First-principles data

* 4H-silicon carbide, V_Si–V_C, 4H polytype, charge +1, spin 3/2, on the hexagonal site of C and the hexagonal site of Si, about C3v symmetry, nucleus: C with 3 Si at 1.84 to 1.85 Å, with the most spin, mean of 3 alike: r2SCAN on HSE06 geometries (remark: a state with opposed spins is lower; not HSE06's ground state) N↑ − N↓ in the atom's Voronoi cell 0.758 electrons